Computed values

Formula, Space group, Theory, Result
Hf4V3C3Cl7F, P3m1, "r2SCAN, from the optical spectrum", Drude plasma energy ħω_p 2.03 eV
K3HTe, #221, r2SCAN, magnetization M 0.00 Bohr magnetons per atom